DFT results

Sr4Se3S (R-3m), at 600 K by r²SCAN+rVV10 -> frequency ω at which the normalized cumulative κL of 100 nm grains reaches 50% 74 1/cm, frequency ω at which the normalized cumulative κL of 100 nm grains reaches 90% 120 1/cm
Ga2SiSe (I-42d) by r2SCAN -> average vibrational frequency of the gallium atoms 157 1/cm, average vibrational frequency of the silicon atoms 328 1/cm, average vibrational frequency of the selenium atoms 149 1/cm